Calculated properties

[DD-PBE0] amorphous indium yttrium oxide (In:Y = 5:1 in atomic ratio) with interstitial hydrogen, mean across sites (remark: a learned potential made the glass; not checked against measurements; only 4 of 12 sites gave a value; a larger cell would probably lower r2SCAN's barrier at some sites): lowest single-hop barrier (charge -1, from H on metal to a hydroxyl) = 1.06 eV
[r2SCAN meta-GGA] O interstitial in amorphous In-Ga-Zn-O (In:Ga:Zn = 1:4:1), mean across sites (remark: a learned potential made the glass; not checked against measurements; it may sooner change its charge at some sites; a lower hop is often missed): lowest single-hop barrier (charge -2, the spare oxide ion moves on) = 0.84 eV
[HSE06 hybrid DFT] amorphous indium gallium oxide (In:Ga = 3:1 in atomic ratio) with interstitial hydrogen, 3-site average, local environment 1 In + 1 Ga (remark: a learned potential made the glass; not checked against measurements; in r2SCAN it would probably ionise first at some sites): lowest single-hop barrier (charge -1, H moves among the metals) = 0.60 eV
[DD-PBE0] amorphous indium scandium oxide (In:Sc = 5:1 in atomic ratio) with interstitial hydrogen, mean across sites (remark: a learned potential made the glass; not checked against measurements; only 4 of 12 sites gave a value; in r2SCAN it would probably ionise first at most sites): lowest single-hop barrier (charge -1, from H on metal to a hydroxyl) = 1.03 eV
[HSE06 hybrid DFT] a-InGaZnO4:H_i, 7-site average, 2 Zn around the site (remark: a learned potential made the glass; not checked against measurements; in r2SCAN it would probably ionise first at some sites): lowest single-hop barrier (charge -1, H moves among the metals) = 0.62 eV
[DD-PBE0] amorphous indium hafnium oxide (In:Hf = 5:1 in atomic ratio) with interstitial hydrogen, mean across sites (remark: a learned potential made the glass; not checked against measurements): lowest single-hop barrier (charge +1, the proton moves to another O) = 0.68 eV
[HISS] oxygen vacancy (V_O) in amorphous aluminum tin zinc oxide with Al:Sn:Zn = 1:2:4, mean across sites (remark: a learned potential made the glass; not checked against measurements): lowest single-hop barrier (charge +2, the vacancy moves) = 0.75 eV
[DD-PBE0] amorphous indium zinc oxide (In:Zn = 1:2 in atomic ratio) with interstitial oxygen, mean across sites (remark: a learned potential made the glass; not checked against measurements; it may sooner change its charge at most sites; a lower hop is often missed): lowest single-hop barrier (charge 0, the O-O bond passes to another pair of O) = 1.49 eV
[HSE06 hybrid DFT] oxygen vacancy (V_O) in amorphous indium tungsten zinc oxide with In:W:Zn = 3:1:2, average over 3 sites, each O site surrounded by 3 In + 1 Zn (remark: a learned potential made the glass; not checked against measurements): lowest single-hop barrier (charge +2, the vacancy moves) = 0.55 eV
[r2SCAN meta-GGA] interstitial N2 in amorphous InGaZnO_x (In:Ga:Zn = 4:1:1), mean over sites beside voids (remark: a learned potential made the glass; not checked against measurements; a lower hop is often missed; one hop doesn't show how mobile it is): lowest single-hop barrier (charge 0, N2 moves to another place) = 1.90 eV
[HISS] F_O in amorphous In-Zn oxide (In:Zn = 5:1), mean across sites (remark: a learned potential made the glass; not checked against measurements; a lower hop is often missed; one hop doesn't show how mobile it is; the sites that gave a value needn't be typical): lowest single-hop barrier (charge +1, F moves to another place) = 1.59 eV
[DD-PBE0] an O vacancy in amorphous In-Ga-Sn oxide (In:Ga:Sn = 1:1:1), mean over sites (remark: a learned potential made the glass; not checked against measurements; only 6 of 12 sites gave a value; in r2SCAN it would probably ionise first at most sites; a larger cell would probably lower r2SCAN's barrier at most sites): lowest single-hop barrier (charge 0, the vacancy moves) = 1.64 eV
[HSE06 hybrid DFT] H interstitial in amorphous In-Ga-Zn-O (In:Ga:Zn = 2:1:3), mean over 4 sites with 1 In + 1 Ga + 1 Zn around the hydroxyl's O (remark: a learned potential made the glass; not checked against measurements): lowest single-hop barrier (charge +1, the proton moves to another O) = 0.48 eV
[HSE06 (relaxed in HSE06)] an O vacancy holding one H in amorphous In-Ti oxide (In:Ti = 5:1), mean over sites (remark: a learned potential made the glass; not checked against measurements; in r2SCAN it would probably ionise first at some sites): lowest single-hop barrier (charge +1, from H on metal to a hydroxyl) = 1.13 eV, lowest single-hop barrier (charge +1, H moves among the metals) = 1.37 eV
[HSE06 hybrid DFT] an O vacancy in amorphous In-Mg oxide (In:Mg = 5:1), mean over 3 sites with 2 In + 2 Mg around the O site (remark: a learned potential made the glass; not checked against measurements): lowest single-hop barrier (charge +2, the vacancy moves) = 0.69 eV
[DD-PBE0] an O vacancy holding one H in amorphous In-Ta oxide (In:Ta = 5:1), mean over sites (remark: a learned potential made the glass; not checked against measurements; in r2SCAN it would probably ionise first at some sites): lowest single-hop barrier (charge +1, H moves among the metals) = 1.18 eV, lowest single-hop barrier (charge +1, from H on metal to a hydroxyl) = 1.22 eV
[HISS] interstitial H in amorphous In-Ga-Mg oxide (In:Ga:Mg = 1:1:1), mean over sites (remark: a learned potential made the glass; not checked against measurements; only 9 of 18 sites gave a value; a larger cell would probably lower r2SCAN's barrier at some sites): lowest single-hop barrier (charge -1, from H on metal to a hydroxyl) = 1.34 eV
[HSE06 (relaxed in HSE06)] chlorine-on-oxygen substitutional defect in amorphous indium-gallium-zinc oxide (In:Ga:Zn molar ratio of 3:1:1), mean across sites (remark: a learned potential made the glass; not checked against measurements; a lower hop is often missed; one hop doesn't show how mobile it is): lowest single-hop barrier (charge +1, Cl moves to another place) = 1.76 eV
[r2SCAN meta-GGA] a-SnO2:H_i, mean across sites (remark: a learned potential made the glass; not checked against measurements): lowest single-hop barrier (charge +1, the proton moves to another O) = 0.59 eV
[HSE06 hybrid DFT] O interstitial in amorphous In-Ga-Zn-O (In:Ga:Zn = 2:1:2), mean across sites (remark: a learned potential made the glass; not checked against measurements; it may sooner change its charge at most sites; a lower hop is often missed): lowest single-hop barrier (charge 0, the O-O bond passes to another pair of O) = 1.43 eV
[r2SCAN meta-GGA] interstitial H in amorphous In-Si oxide (In:Si = 5:1), mean over sites (remark: a learned potential made the glass; not checked against measurements; in r2SCAN it would probably ionise first at some sites): lowest single-hop barrier (charge -1, H moves among the metals) = 0.78 eV